* Nb2Ru (P-3m1): MS-PBEl (remark: doubtful: it includes the strain energy of another functional's geometry) E_f -0.27 eV atom⁻¹